| Compound | Symmetry | Case | Method | Remark | Energy of substitution [eV] |
|---|---|---|---|---|---|
| Cd<sub>4</sub>ZnS<sub>5</sub> | I-4 | As substitutional on S (AsS) (next to 4 Cd), substituted fraction x = 1/15 | DFT (PBEsol) | - | 2.47 |
| TlSe-type InGaTe<sub>2</sub> | I4/mcm | Hf substitutional on In (HfIn), substituted fraction x = 1/8 | HSE06 hybrid DFT | doubtful: it includes the strain energy of another functional's geometry | 1.75 |
| La<sub>2</sub>Zn<sub>4</sub>GaAl<sub>3</sub> | C222 | Hf substitutional on La (HfLa), substituted fraction x = 1/6 | PET-MAD-S 1.6 (machine-learned potential) | - | 2.29 |
| ZrPt<sub>3</sub>S<sub>3</sub>Se<sub>5</sub> | Pm | Cl substitutional on S (ClS) (next to 2 Pt and 1 Zr), substituted fraction x = 1/6 | SOGGA11 | doubtful: it includes the strain energy of another functional's geometry | 0.29 |
| rock-salt ScSe | - | C substitutional on Se (CSe), substituted fraction x = 1/16 | r2SCAN+SOC | - | 1.11 |
| Fr<sub>2</sub>Na<sub>3</sub>I<sub>5</sub> | C2/m | Ag substitutional on Na (AgNa) (6-fold site), substituted fraction x = 1/9 | DFT (PBEsol) | - | 2.50 |
| BiInS<sub>3</sub> | Pnma | Cd substitutional on Bi (CdBi), substituted fraction x = 1/8 | HSE06 hybrid DFT | doubtful: it includes the strain energy of another functional's geometry | 1.44 |
| HfSnS<sub>2</sub>Se<sub>2</sub> | P3m1 | Br substitutional on Se (BrSe) (site 2 of 4), substituted fraction x = 1/16 | r2SCAN+D3(BJ)-ATM | - | -0.33 |
| Ag2VAsO6 | P-1 | Hf substituting for V, 1 in 4 | r2SCAN+D3(BJ) | doubtful: it includes the strain energy of another functional's geometry | -1.22 |
| Y2IrRh3Ge4 | C222 | Bi substituting for Ge (next to 1 Ge and 4 Rh), 1 in 12 | DFT-LDA | doubtful: it includes the strain energy of another functional's geometry | 2.00 |
| Zr<sub>2</sub>InN MAX phase | - | Bi substitutional on In (BiIn), substituted fraction x = 1/8 | DFT (PBEsol) | - | 0.36 |
| Nb<sub>3</sub>Au | Pm-3n | W substitutional on Nb (WNb), substituted fraction x = 1/24 | r2SCAN meta-GGA | - | 0.74 |
| Pd<sub>2</sub>B | Pnnm | C substitutional on B (CB), substituted fraction x = 1/8 | r2SCAN meta-GGA | - | 1.87 |
| Cu2ZrTe3 | C2/m | Bi substituting for Te (next to 2 Cu and 2 Zr), 1 in 12 | MACE-MPA-0 (machine-learned potential) | - | 1.40 |
| kesterite ZnCu2GeS4 | - | point defect Pd_Zn, substituted fraction x = 1/5 | DFT (PBEsol) | doubtful | 1.73 |
| AgAl<sub>6</sub> | R-3m | Li substitutional on Ag (LiAg), substituted fraction x = 1/4 | DFT-LDA | doubtful: it includes the strain energy of another functional's geometry | -0.38 |